First-principles data

Crystal, Space group, System, Functional, Remark, Formation energy at the VBM for charge state +1 [eV], Formation energy at the VBM for charge state -2 [eV], Formation energy at the VBM for charge state -3 [eV]
yttrium copper telluride (YCuTe2), No. 156, "yttrium vacancy defect, defect formation energy minimized over growth conditions", r²SCAN+rVV10 with HSE06 band edges, further charges may be stable, 1.95, 2.29, 2.48